Simulation summary

formula; space group; case; theory; remark; three-axis-averaged transverse orbital Δρ/ρ(0) at Bℓ = 100 T nm (ℓ the mean free path) [%]; three-axis-averaged transverse orbital Δρ/ρ(0) at Bℓ = 1000 T nm (ℓ the mean free path) [%]; orbital contribution to the longitudinal magnetoresistance at Bλ = 100 T nm, averaged over x, y and z [%]; orbital contribution to the longitudinal magnetoresistance at Bλ = 1000 T nm, averaged over x, y and z [%]
HfSiSe; P4/nmm; r2SCAN structure; HSE06 + Boltzmann transport with a constant mean free path; not checked against measurements; 5.3; 160; 3.4; 41